crystal	space group	case	theory	remark	result
Na3HTe	P63/mmc	-	derived from AMSET without the carriers' screening of phonons (r2SCAN's bands fitted to HSE06's, with spin-orbit coupling), and from the phonons' Boltzmann equation (r2SCAN)	-	peak figure of merit with holes at 900 K for the lattice scaled from 300 K 0.67
Tl4PbO3	Cm	-	rev-vdW-DF2	-	energy of formation -0.74 eV per atom
Y2SbO4(AsO4)	P2/c	-	HSE06	-	computed band gap 4.91 eV
Lu2IBr5	F222	-	r²SCAN	-	density 3.80 g/cm³; energy above competing phases 19 meV/atom; cohesive energy 4.05 eV/atom
TiV2O6	Amm2	-	r2SCAN+U	-	lowest optical vibration at Γ 87 cm⁻¹
Ta2OsIrSnSb	R3m	-	r2SCAN+rVV10	-	bulk modulus 206 GPa
KBaBiUO7	Imma	(103) face	r²SCAN	may be polar	surface energy 0.89 J/m²
MoReOsB6	Ama2	-	r²SCAN	-	computed band gap 0.00 eV
MgNb2O4	Pmma	-	r2SCAN+rVV10	-	volume 11.0 Å³ per atom
Be4Si11H21	P-1	-	r2SCAN with independent particles and HSE06's gap	-	Abbe number 10.9; electronic permittivity by independent particles 3.87
Cs2S2O5	P21/m	(101) face	r2SCAN+rVV10	-	surface energy 0.29 J/m²
wolframite-type InTaO4	-	-	Boltzmann equation in r2SCAN	-	share of the lattice thermal conductivity that is tunnelling between modes at 300 K by the Boltzmann equation in r2SCAN 2.60 %; ratio of the best direction's lattice thermal conductivity to the worst's at 300 K by the Boltzmann equation in r2SCAN 1.68; lattice thermal conductivity in its worst direction at 300 K by the Boltzmann equation in r2SCAN 9.54 W/(m K); mean width of the phonons, as a share of their frequency, in r2SCAN at 300 K 1.4 %; mean lattice thermal conductivity at 300 K by the Boltzmann equation in r2SCAN 12.76 W/(m K)
PF3	P213	-	optB86b-vdW	-	density 2.00 g/cm³; energy above competing phases 8 meV/atom
NaLi2Bi	Fm-3m	temperature: 300, bands: hse06, carriers: electrons, doping: 19	strained cells' stresses (r2SCAN+rVV10)	-	longitudinal modulus, as AMSET was given it 59 GPa
LiAg2Sb	Fm-3m	-	r²SCAN	-	root-mean-square Fermi velocity 8.86 10⁵ m/s; plasma frequency along a 2.94 eV; plasma frequency along b 2.94 eV; plasma frequency along c 2.94 eV
Cd2GaAsS2	Cmc21	bands: hse06, direction: fastest, kelvin: 300, field: 100, length: 50, height: 1.34	ensemble Monte Carlo (on r2SCAN's valleys corrected by HSE06, with an input set by hand)	with an input chosen by hand	maximum drift velocity of electrons 2.09 10⁷ cm/s; field at which electrons reach 90% of their maximum velocity 20 kV/cm; field at the electrons' peak velocity 28 kV/cm; fall of the electrons' velocity between the field of its maximum and twice that field 31 %; drift velocity of electrons at 100 kV/cm 0.97 10⁷ cm/s; mean energy of electrons at 100 kV/cm 1.232 eV